Computed values

Within DFT-PBE, Sc6InAlN8 (space group Pmmm) is found to have a distance from aluminum to the furthest atom in its first coordination sphere of 2.180 Å. CoCuAl (space group Pm, #6) (at 7.5 GPa) was studied in DFT-PBE, where its distance from aluminum to the furthest atom in its first coordination sphere equals 2.783 Å and its relative volume change equals -4.724 %. Within DFT-PBEsol, Sc4Al3N7 (space group Immm, #71) (under biaxial strain of +2.4% in the (001) plane) is found to have a distance from aluminum to the furthest atom in its first coordination sphere of 2.237 Å and an out-of-plane strain normal to (001) of -0.917 %. Within DFT-PBE, Ga2Al3P3As2 (space group Cm, #8) (under biaxial strain of -3% in the (100) plane) is found to have a distance from aluminum to the furthest atom in its first coordination sphere of 2.456 Å and an out-of-plane strain normal to (100) of 1.966 %. Al4P3As (space group Amm2, #38) (under biaxial strain of +1% in the (001) plane) was studied in DFT-PBE, where its distance from aluminum to the furthest atom in its first coordination sphere equals 2.462 Å and its out-of-plane strain normal to (001) equals -0.979 %. Within DFT-PBE, MnFeAlSb (space group P21, #4) (uniaxially strained by -3% along [001]) is found to have a distance from aluminum to the furthest atom in its first coordination sphere of 3.160 Å and a mean strain normal to the load axis of 0.827 %. Within DFT-PBE, InAl2P3 (space group Pmm2) (-3.6% biaxial strain in the (010) plane) is found to have a distance from aluminum to the furthest atom in its first coordination sphere of 2.394 Å and an out-of-plane strain normal to (010) of 2.582 %. Within DFT (r2SCAN), Zn6GaAl3O12 (space group Cm, #8) (under biaxial strain of +1% in the (001) plane) is found to have a distance from aluminum to the furthest atom in its first coordination sphere of 2.042 Å and an out-of-plane strain normal to (001) of -1.118 %. Pt3Ni3Al2 (space group Pmmm, #47) (under biaxial strain of +0.8% in the (001) plane) was studied in DFT-PBE, where its distance from aluminum to the furthest atom in its first coordination sphere equals 2.767 Å and its out-of-plane strain normal to (001) equals -0.943 %. Within DFT-PBEsol, TiTaNi2Al4 (space group Pmm2, #25) is found to have a distance from aluminum to the furthest atom in its first coordination sphere of 3.161 Å. Y2Ni8GaAl (space group Cmmm, #65) (under biaxial strain of +0.5% in the (010) plane) was studied in DFT-PBEsol, where its distance from aluminum to the furthest atom in its first coordination sphere equals 2.436 Å and its out-of-plane strain normal to (010) equals -0.404 %. Within DFT-PBEsol, Hf4AuCuAl6 (space group C2/m, #12) (under biaxial strain of -0.5% in the (001) plane) is found to have a distance from aluminum to the furthest atom in its first coordination sphere of 3.070 Å and an out-of-plane strain normal to (001) of 0.295 %. Within DFT (r2SCAN), AlCu (space group P-1) is found to have a distance from aluminum to the furthest atom in its first coordination sphere of 3.050 Å. Within DFT-PBEsol, Al5BN3P3 (space group Cm, #8) (at 6 GPa) is found to have a distance from aluminum to the furthest atom in its first coordination sphere of 2.281 Å and a relative volume change of -4.646 %. Within DFT-PBE, CsLaAl2Ge2 (space group Pmm2, #25) is found to have a distance from aluminum to the furthest atom in its first coordination sphere of 2.759 Å. Within DFT-PBEsol, CuAl2B6 (space group C2/m) (-3.6% biaxial strain in the (001) plane) is found to have a distance from aluminum to the furthest atom in its first coordination sphere of 2.525 Å and an out-of-plane strain normal to (001) of 4.341 %. Sc3InAl2N6 (space group C2, #5) (uniaxially strained by -2% along [001]) was studied in DFT (r2SCAN), where its distance from aluminum to the furthest atom in its first coordination sphere equals 2.147 Å and its mean strain normal to the load axis equals 0.431 %. Within DFT-PBE, InGa2AlP4 (space group Pm, #6) (under biaxial strain of +0.5% in the (010) plane) is found to have a distance from aluminum to the furthest atom in its first coordination sphere of 2.442 Å and an out-of-plane strain normal to (010) of -0.281 %. CuAlSe2 (copper aluminum diselenide) (space group Amm2, #38) (under biaxial strain of +1% in the (001) plane) was studied in rev-vdW-DF2, where its distance from aluminum to the furthest atom in its first coordination sphere equals 2.633 Å and its out-of-plane strain normal to (001) equals -0.589 %. CdAl4O7 (space group C2/c, #15) (uniaxially strained by +2.4% along [100]) was studied in DFT (r2SCAN), where its distance from aluminum to the furthest atom in its first coordination sphere equals 1.807 Å and its mean strain normal to the load axis equals -0.755 %. Within DFT-PBE, GaAlAsSb (space group Pmm2, #25) (uniaxially strained by -1% along [100]) is found to have a distance from aluminum to the furthest atom in its first coordination sphere of 2.655 Å and a mean strain normal to the load axis of 0.236 %. Within DFT (r2SCAN), Ag2Cu2Al (space group Immm, #71) (under biaxial strain of -1.2% in the (100) plane) is found to have a distance from aluminum to the furthest atom in its first coordination sphere of 2.859 Å and an out-of-plane strain normal to (100) of 1.405 %. Within DFT-PBE, Al4Te2SeS (space group Pm) (-0.5% biaxial strain in the (100) plane) is found to have a distance from aluminum to the furthest atom in its first coordination sphere of 2.681 Å and an out-of-plane strain normal to (100) of 0.568 %. monoclinic AlNbO4 (space group C2/m) (-0.5% uniaxial strain along [100]) was studied in DFT-PBE, where its distance from aluminum to the furthest atom in its first coordination sphere equals 1.996 Å and its mean strain normal to the load axis equals 0.145 %.